[DFT-HSE06] SrMg2PtGe [I4mm], neutral Ge vacancy, 25-atom cell, from the pure elements (remark: doubtful: it includes the strain energy of another functional's geometry): defect formation energy = 1.39 eV
[TM] ordered Ba0.5Sr0.5Te [#123], neutral antisite Sr on the Ba sublattice, supercell size: 32 atoms, reference: pure elements (remark: doubtful: it includes the strain energy of another functional's geometry): defect formation energy = 0.13 eV
[r2SCAN+D3(BJ)] In2Bi2Se5 [#164], neutral Se vacancy (next to 3 Bi), supercell size: 36 atoms, reference: pure elements: defect formation energy = 1.61 eV
[r2SCAN+D3(BJ)] AcBr2I [#63], neutral antisite Br on the I sublattice, supercell size: 24 atoms, reference: pure elements: defect formation energy = -0.47 eV
[SCAN+rVV10] Ta2TiC2Si [#107], neutral Ti vacancy, supercell size: 30 atoms, reference: pure elements (remark: doubtful: it includes the strain energy of another functional's geometry): defect formation energy = 6.61 eV
[SG4] Ca4RhPd3 [P4/mmm], neutral Rh vacancy, 32-atom cell, from the pure elements (remark: doubtful: it includes the strain energy of another functional's geometry): defect formation energy = 0.04 eV
[DFT-HSE06] Ba2Bi2O2Te3 [C2/m], neutral Ba vacancy, 27-atom cell, from the pure elements (remark: doubtful: it includes the strain energy of another functional's geometry): defect formation energy = 7.13 eV
[BEEF-vdW] ScHfZr2N4 [#10], neutral Sc vacancy, supercell size: 32 atoms, reference: pure elements (remark: doubtful: it includes the strain energy of another functional's geometry): defect formation energy = 3.41 eV
[rVV10] Mo4S2Se3Te3 [#1], neutral antisite Te on the S sublattice (site 2 of 2), supercell size: 24 atoms, reference: pure elements (remark: doubtful: it relaxed to a cell whose proportions differ from the given one's by over 8%): defect formation energy = 1.36 eV
[DFT-HSE06] InAl2N2P [Cm], neutral P interstitial, 36-atom cell, from the pure elements (remark: doubtful: it includes the strain energy of another functional's geometry): defect formation energy = 3.81 eV
[DFT-r2SCAN] Nb2Mn3Pt [#166], neutral antisite Mn on the Nb sublattice, supercell size: 24 atoms, reference: pure elements (remark: doubtful): defect formation energy = -0.75 eV
[DFT-r2SCAN] UBiTe [P4/nmm], neutral Bi-on-U antisite, 24-atom cell, from the pure elements (remark: doubtful: it includes the strain energy of another functional's geometry): defect formation energy = 2.64 eV
[N12] Zr4AlN3 [#194], neutral antisite Al on the N sublattice (site 2 of 2), supercell size: 48 atoms, reference: pure elements (remark: doubtful: it includes the strain energy of another functional's geometry): defect formation energy = 6.16 eV
[DFT-r2SCAN] caesium silver iron chloride double perovskite, neutral Cl vacancy, supercell size: 40 atoms, reference: pure elements (remark: not the ground state; doubtful: the run may have ended in a false, metastable or unconverged electronic or spin state): defect formation energy = 1.84 eV
[DFT-PBEsol] K3NaP2O6F2 [P-3m1], neutral F vacancy, 42-atom cell, from the pure elements: defect formation energy = 5.37 eV
[DFT (LDA)] Zn6SSe2Te3 [#6], neutral Se self-interstitial, supercell size: 24 atoms, reference: pure elements (remark: doubtful: it includes the strain energy of another functional's geometry): defect formation energy = 1.49 eV